r2SCAN+U gives Ba2Fe2GeO7 (space group P2_1, monoclinic) (element: Fe) a main component Vzz of the iron EFG tensor of -7.45 10²¹ V/m² and a field-gradient asymmetry (Vxx − Vyy)/Vzz at the Fe nucleus of 0.54.